Calculated properties

AlCu (P-6m2), +2% uniaxial strain along [1-100], other dimensions held by DFT-PBEsol (remark: without LO-TO splitting) -> highest phonon wavenumber at q = 0 (without LO–TO splitting) 327 cm^-1
Co6TaTi (P4/mmm, no. 123) by DFT (LDA) (remark: without LO-TO splitting) -> highest phonon wavenumber at q = 0 (without LO–TO splitting) 293 cm^-1
CoFeGdGe2 (I-4m2, no. 119) by SevenNet-l3i5 (machine-learned potential) (remark: without LO-TO splitting) -> highest phonon wavenumber at q = 0 (without LO–TO splitting) 294 cm^-1
HfPtSe4 (P2/m) by PBE+D3(BJ) (remark: without LO-TO splitting) -> highest phonon wavenumber at q = 0 (without LO–TO splitting) 224 cm^-1
PbSe, 2D slab by MACE-MPA-0 (machine-learned potential) (remark: without LO-TO splitting) -> highest phonon wavenumber at q = 0 (without LO–TO splitting) 159 cm^-1
Ba4TiSnO8 (C2/m) by SevenNet-0 (machine-learned potential) (remark: without LO-TO splitting) -> highest phonon wavenumber at q = 0 (without LO–TO splitting) 634 cm^-1
ordered Mg0.5Zn0.5O (P3m1, no. 156) by DFT-PBEsol (remark: without LO-TO splitting) -> highest phonon wavenumber at q = 0 (without LO–TO splitting) 597 cm^-1
LiRhAl2 (Fm-3m), +1% biaxial strain in the (001) plane by PET-OMat-S (machine-learned potential) (remark: without LO-TO splitting) -> highest phonon wavenumber at q = 0 (without LO–TO splitting) 437 cm^-1
BaO6SrZr2 (P4/mmm, no. 123) by MACE-MPA-0 (machine-learned potential) (remark: without LO-TO splitting) -> highest phonon wavenumber at q = 0 (without LO–TO splitting) 751 cm^-1
Hg2STe (P3m1) by PET-MAD-S 1.6+D3(BJ) (machine-learned potential) (remark: without LO-TO splitting) -> highest phonon wavenumber at q = 0 (without LO–TO splitting) 243 cm^-1
AsGaInN (Pmm2, no. 25) by DFT-PBE (remark: without LO-TO splitting) -> highest phonon wavenumber at q = 0 (without LO–TO splitting) 426 cm^-1
HfN (P6_3/mmc, no. 194) by DFT-PBE (remark: without LO-TO splitting) -> highest phonon wavenumber at q = 0 (without LO–TO splitting) 645 cm^-1